PbCd4SeTe4 (R3m) | HSE06 | calculated energy gap: 1.41 eV
rock salt yttrium monosulphide (Fm-3m) | PET-OMAD-S (machine-learned potential) | E_f: -2.16 eV/atom